formula, space group, theory, result
ScNi₃, P6₃/mmc, r2SCAN, ΔEf -0.35 eV/atom
Na3PaPu2N6, C2/m, r2SCAN, electron band mass 0.54 m0
Sr2Pd3Ge4Si, P-4m2, r2SCAN, Im ε_inter at ħω = 0.5 eV 70; Im ε_inter at ħω = 0.75 eV 56; Im ε_inter at ħω = 1 eV 34; Im ε_inter at ħω = 1.25 eV 27; Im ε_inter at ħω = 1.5 eV 20; Im ε_inter at ħω = 2 eV 13
TaCoRhIr, Pmmm, r2SCAN, magnetic moment 0.00 Bohr magnetons per atom
Tl₉CmTe₆, I4/m, r2SCAN+rVV10, convex hull distance ΔE_hull 0.0 meV/atom; E_coh 3.08 eV/atom; mass per unit volume 9.09 g/cm^3; net magnetic moment 0.00 μB per formula unit; SOC-corrected formation energy -0.492 eV/atom
YScMg₆, P6̄m2, r2SCAN, elastic tensor component C11 71.4 GPa; elastic tensor component C12 39.1 GPa; elastic tensor component C13 20.0 GPa; elastic tensor component C33 93.3 GPa; elastic tensor component C44 21.0 GPa
C₄H₁₂AgNSe₅, Cc, r2SCAN+rVV10, average volume of silver atoms by Bader partitioning 22.2 Å3; average volume of carbon atoms by Bader partitioning 9.4 Å3; average volume of nitrogen atoms by Bader partitioning 7.3 Å3; average volume of hydrogen atoms by Bader partitioning 6.1 Å3; average volume of selenium atoms by Bader partitioning 32.2 Å3
Ca₂Pt₄Al₃Sn, P4̄m2, r2SCAN, bare conduction-electron plasma energy Ep 4.66 eV; lowest unscreened intraband plasma energy over electric-field directions 3.32 eV; first (lowest) plasmon energy 13.27 eV; −ε1/ε2 at 633 nm 0.76; αs (opaque sample) 31 %; visible light transmittance of a 10 nm film 33 %
RaPaO₂N, P4/mmm, HSE06, calculated smallest valence-to-conduction band separation at the same k-point 3.46 eV; calculated energy gap including spin-orbit interaction 3.03 eV; calculated min. direct gap (incl. SOC) 3.15 eV
Sc6IrBi2, P-62m, r2SCAN, scandium 3d density of states at the Fermi energy per eV per scandium atom 0.73; iridium 5d density of states at the Fermi energy per eV per iridium atom 0.26; bismuth 6s density of states at the Fermi energy per eV per bismuth atom 0.005; bismuth 6p density of states at the Fermi energy per eV per bismuth atom 0.056
Fe2NiCuN, P4/mmm, r2SCAN, mean Bader charge on iron atoms 0.71 e; mean Bader charge on nickel atoms 0.25 e; mean Bader charge on copper atoms -0.21 e; mean Bader charge on nitrogen atoms -1.46 e
CaMg₂Ga₂N₄, Cm, r2SCAN, ratio of bulk modulus to shear modulus 1.86; P-wave velocity VP 7.28 km/s; sound velocity vT (shear mode) 4.07 km/s; average sound velocity 4.53 km/s; θD 581 K; minimum lattice thermal conductivity κ_min 1.6 W/m-K